{"compound": "TaPtAl", "space_group": "No. 216", "system": "(110) facet, 6.4 Å film", "method": "DFT-r2SCAN", "mean distance to the nearest neighbour [Å]": 2.535, "distance between the film's outermost nuclei [Å]": 4.205, "shortest distance between two atoms [Å]": 2.467}
{"compound": "InAl4P2As3", "space_group": "No. 44", "system": "(100) facet, 4.0 Å film", "method": "DFT-HSE06", "mean distance to the nearest neighbour [Å]": 2.363, "distance between the film's outermost nuclei [Å]": 4.390, "shortest distance between two atoms [Å]": 2.276}
{"compound": "Bi2Se2Te", "space_group": "Immm", "system": "(100) surface, 10.6 Å film", "method": "DFT-HSE06", "mean distance to the nearest neighbour [Å]": 2.831, "distance between the film's outermost nuclei [Å]": 8.898, "shortest distance between two atoms [Å]": 2.710}
{"compound": "HfRhCuAl", "space_group": "No. 216", "system": "(110) facet, 8.8 Å film", "method": "DFT-r2SCAN", "mean distance to the nearest neighbour [Å]": 2.610, "distance between the film's outermost nuclei [Å]": 6.788, "shortest distance between two atoms [Å]": 2.571}
{"compound": "CoPd2Ni", "space_group": "No. 160", "system": "(11-20) facet, 6.6 Å film", "method": "DFT-PBEsol", "mean distance to the nearest neighbour [Å]": 2.442, "distance between the film's outermost nuclei [Å]": 5.414, "shortest distance between two atoms [Å]": 2.316}
{"compound": "Ni3Ge4", "space_group": "C2/m", "system": "(001) surface, 4.7 Å film", "method": "DFT-r2SCAN", "mean distance to the nearest neighbour [Å]": 2.359, "distance between the film's outermost nuclei [Å]": 2.679, "shortest distance between two atoms [Å]": 2.354}
{"compound": "ScNi", "space_group": "Pm-3m", "system": "(110) surface, 17.7 Å film", "method": "DFT-r2SCAN", "mean distance to the nearest neighbour [Å]": 2.652, "distance between the film's outermost nuclei [Å]": 15.67, "shortest distance between two atoms [Å]": 2.529}
{"compound": "Hf3Ti3GeSi2", "space_group": "No. 189", "system": "(10-10) facet, 12.1 Å film", "method": "DFT-r2SCAN", "mean distance to the nearest neighbour [Å]": 2.642, "distance between the film's outermost nuclei [Å]": 10.68, "shortest distance between two atoms [Å]": 2.573}